Computed values

[r²SCAN] a-InGaZnO (In:Ga:Zn = 3:2:1), O atom (bonded to 2 In and 1 Ga; to 3 In and 1 Ga without the defect; 3.84 Å from the defect) at an O vacancy (charge +2; the missing O was bonded to 2 In, 1 Ga and 1 Zn; nearest metals In at 2.3 Å, In at 2.3 Å, Ga at 2.3 Å, Zn at 2.4 Å and Ga at 3.6 Å) (remark: such values missed their lab check; a learned potential made the glass; includes a lasting rearrangement of the glass): quadrupole coupling C_Q of ¹⁷O = 3.86 MHz, field-gradient asymmetry η = 0.69
[r²SCAN] a-InGaZnO (In:Ga:Zn = 1:3:6), O atom (bonded to 1 Ga and 3 Zn; 2.74 Å from the defect) at an O vacancy (charge 0; the missing O was bonded to 1 Ga and 3 Zn; nearest metals Ga at 1.4 Å, Zn at 1.7 Å, Zn at 1.8 Å, Zn at 2.5 Å and Zn at 3.5 Å) (remark: such values missed their lab check; a learned potential made the glass): quadrupole coupling C_Q of ¹⁷O = -3.02 MHz, field-gradient asymmetry η = 0.68
[r²SCAN] a-In-Zn-O (cation ratio In:Zn = 1:1), O atom (bonded to 3 In and 1 Zn at 1.95 to 2.53 Å), quenched structure 7, no defects (remark: such values missed their lab check; a learned potential made the glass): quadrupole coupling C_Q of ¹⁷O = -2.19 MHz, field-gradient asymmetry η = 0.17
[HSE06 on r²SCAN geometries] a-In-Zn-O (cation ratio In:Zn = 2:1), O atom (bonded to 3 In and 1 Zn; 3.54 Å from the defect) at interstitial H (charge -1; as a hydroxyl; nearest metals Zn at 2.4 Å, Zn at 2.5 Å, In at 2.7 Å, In at 2.8 Å and In at 3.0 Å) (remark: such values missed their lab check; a learned potential made the glass; metals trap two of the electrons, and in HSE06 such forms are almost never as stable as charge +1; includes a lasting rearrangement of the glass): quadrupole coupling C_Q of ¹⁷O = -2.54 MHz
[LAK on r²SCAN geometries] am-Ga2O3, O atom (bonded to 3 Ga; 3.16 Å from the defect) at an O vacancy holding one H (charge +1; as H on metal; the missing O was bonded to 3 Ga; nearest metals Ga at 1.9 Å, Ga at 2.2 Å, Ga at 2.2 Å, Ga at 3.2 Å and Ga at 3.4 Å) (remark: such values missed their lab check; a learned potential made the glass): quadrupole coupling C_Q of ¹⁷O = 5.53 MHz
[r²SCAN] a-In-Ga-O (cation ratio In:Ga = 3:1), O atom (bonded to 2 In and 2 Ga at 1.93 to 2.27 Å), quenched structure 8, no defects (remark: such values missed their lab check; a learned potential made the glass): quadrupole coupling C_Q of ¹⁷O = 1.03 MHz, field-gradient asymmetry η = 0.59
[r²SCAN] amorphous In-Zn oxide (In:Zn = 1:2), O atom (bonded to 2 In and 2 Zn; 2.93 Å from the defect) at an O vacancy (charge +2; the missing O was bonded to 1 In and 3 Zn; nearest metals Zn at 2.1 Å, Zn at 2.3 Å, In at 2.6 Å, Zn at 2.9 Å and Zn at 2.9 Å) (remark: such values missed their lab check; a learned potential made the glass): quadrupole coupling C_Q of ¹⁷O = -3.13 MHz, field-gradient asymmetry η = 0.31
[HSE06 on r²SCAN geometries] amorphous In-Ga oxide (In:Ga = 1:1), O atom (bonded to 1 In and 2 Ga; 3.70 Å from the defect) at an O vacancy holding one H (charge -1; as H on metal; the missing O was bonded to 4 In; nearest metals In at 2.0 Å, In at 2.1 Å, In at 2.3 Å, In at 2.4 Å and In at 3.8 Å) (remark: such values missed their lab check; a learned potential made the glass; it may ionize in a larger cell; metals trap two of the electrons, and in HSE06 such forms are almost never as stable as charge +1): quadrupole coupling C_Q of ¹⁷O = 5.20 MHz